First-principles data

Q: What does PBE give for the (11-20) surface of MgInAlO4 [R3m] (8.2 Å film) (remark: doubtful: it includes the strain energy of another functional's geometry)?
A: The γ_surf is 1.24 J/m².

Q: What does PBE give for the (110) surface of HfZrN2 [P4/mmm] (9.1 Å film)?
A: The γ_surf is 1.49 J/m².

Task: estimate the PBE result for a (11-20) slab of strontium copper antimonide SrCuSb [P6₃/mmc, hexagonal] (slab thickness = 6.7 Å) (remark: doubtful: it includes the strain energy of another functional's geometry).
Answer: γ_surf 0.78 J/m²

Task: estimate the PBE result for a (10-10) slab of magnesium zinc oxide MgZn₅O₆ [P31m, trigonal] (slab thickness = 9.9 Å).
Answer: γ_surf 0.90 J/m²

Q: What does LDA give for a (11-20) slab of indium gallium aluminum antimonide In₂GaAlSb₄ [P3m1, trigonal] (slab thickness = 4.5 Å) (remark: doubtful: it includes the strain energy of another functional's geometry)?
A: The γ_surf is 0.49 J/m².

Q: What does PBE give for a (110) slab of B1 HfC (slab thickness = 14.5 Å) (remark: doubtful: it includes the strain energy of another functional's geometry)?
A: The γ_surf is 3.64 J/m².
In the lab, HfC (phase not stated) shows a mean surface energy of 2.13 J/m² (1723 K, multiphase equilibrium).

Task: estimate the LDA result for a (100) slab of thallium lead tin telluride Tl₂PbSnTe₄ [C2/m, monoclinic] (slab thickness = 22.2 Å) (remark: doubtful: it includes the strain energy of another functional's geometry).
Answer: γ_surf 0.39 J/m²

Task: estimate the PW91 result for a (001) slab of NaCl-type ScSb (slab thickness = 8.8 Å) (remark: doubtful: it includes the strain energy of another functional's geometry).
Answer: γ_surf 0.54 J/m²

Q: What does PBE give for a (001) slab of La₂SO₆ [C2/c, monoclinic] (slab thickness = 15.9 Å) (remark: doubtful: it includes the strain energy of another functional's geometry)?
A: The γ_surf is 0.83 J/m².

Q: What does PBEsol give for a (010) slab of In₂GaAs₂Sb [Cm, monoclinic] (slab thickness = 4.3 Å)?
A: The γ_surf is 0.43 J/m².

Task: estimate the PBEsol result for a (110) slab of intermetallic Ti₂PdZn [P4/mmm, tetragonal] (slab thickness = 9.0 Å).
Answer: γ_surf 1.81 J/m²

Task: estimate the SevenNet-0 (machine-learned potential) result for a (001) slab of baddeleyite-type TaNO (slab thickness = 7.7 Å).
Answer: γ_surf 1.43 J/m²